We ran r²SCAN on Sn3Np (space group P4/mmm) ((100) plane strained biaxially by +1.5%, remaining dimensions unchanged) and found that its net moment is 0.00 μB per atom.
We ran r²SCAN on FeNi2B (space group Pnma) (+1.5% biaxial strain in the (001) plane) and found that its net moment is 0.79 μB per atom.
When Cr4C3O (space group Cmmm) is calculated with r²SCAN, the net moment is 1.19 μB per atom.
When FeRbF6 (space group R-3m) (in the unit cell of RbRuF6) is calculated with PBEsol+U+SOC, the net moment is 0.37 μB per atom.
When MnTiTe4 (space group P-3m1) is calculated with HSE06, the net moment is 0.55 μB per atom.
We ran MGGAC on Sn3NiEu (space group I4mm) and found that its net moment is 1.38 μB per atom.
We ran optPBE-vdW on MoBr4 (space group C2/m) (+1.6% uniaxial strain along [001]) and found that its net moment is 0.19 μB per atom.
We ran r²SCAN on InCu2AuCo2 (space group P3m1) (at 16 gigapascals) and found that its net moment is 0.43 μB per atom.
We ran r²SCAN on V2CaO5 (space group Pmmn) (remark: not the ground state) and found that its net moment is 0.25 μB per atom.
When LiGdS2 (space group R-3m) is calculated with PBEsol, the net moment is 1.75 μB per atom.
When Pt3Co8 (space group C2/m) is calculated with BEEF-vdW, the net moment is 1.35 μB per atom.
Measurements on CoUGe (Pnma) find a saturation moment per atom of 0.013 μB (approximate, spontaneous, extrapolated to zero field, well below superconducting transition, Arrott plot). We ran r²SCAN on CoUGe (space group P6_3/mmc) and found that its net moment is 0.83 μB per atom.
When Ga2CoIr2FeZr2 (space group P-4m2) is calculated with r²SCAN (remark: doubtful), the net moment is 0.09 μB per atom.
When Y2Ru2O7 (space group Fd-3m) (-1.5% uniaxial strain along [001], other dimensions held) is calculated with r²SCAN, the net moment is 0.36 μB per atom.
When BaVI4 (space group P2/m) (spins 120° spiral) is calculated with LDA+U, the net moment is 0.00 μB per atom.
When WMnSe4 (space group C2/m) is calculated with SOGGA, the net moment is 0.37 μB per atom.
We ran PBEsol on In2CoSiO6 (space group R3) (in the unit cell of CoIn2GeO6) and found that its net moment is 0.30 μB per atom.
When NaCrS2 (space group P-3m1) is calculated with PBEsol, the net moment is 0.75 μB per atom.
We ran r2SCAN+rVV10 on CdCo2RhSc4 (space group R-3m) and found that its net moment is 0.17 μB per atom.
We ran PBEsol on Hf3CrSc3N8 (space group R-3m) and found that its net moment is 0.15 μB per atom.
We ran AM05 on TiCo4Ge3 (space group I4/mmm) and found that its net moment is 0.30 μB per atom.
Experimentally, unstrained SnCo2Ti (Fm-3m) has a saturation moment per atom of 0.5 μB (low temperature compared to Tc, SQUID magnetometry). We ran PBEsol on Heusler SnCo2Ti (space group Fm-3m) (biaxially strained by -1.5% in the (110) plane) and found that its net moment is 0.49 μB per atom.
When PtFe3Mn (space group I4mm) is calculated with LDA (VWN), the net moment is 2.05 μB per atom.
We ran AM05 on Ba4TiRu3O12 (space group R-3m) (at 2.5 GPa) and found that its net moment is 0.12 μB per atom.